With HSE, we obtain for a substitutional Pb impurity at the In site (Pb_In) in cubic indium arsenide (space group F4̄3m) (q = +1) a distance from Pb to As (the 4 nearest As) of 2.71 Å and a stretching force constant between Pb and As (the 4 nearest As) of 5.3 eV/Å².